r2SCAN+rVV10 predicts that SnAs2S2 in R-3m, #166 has a K0 of 33 GPa.
r2SCAN+rVV10 predicts that InGaSe3 in Cc has a density ρ of 5.19 g/cm^3, a decomposition energy (negative if stable) of 15 meV/atom and a cohesive energy (E_coh) of 3.44 eV atom⁻¹.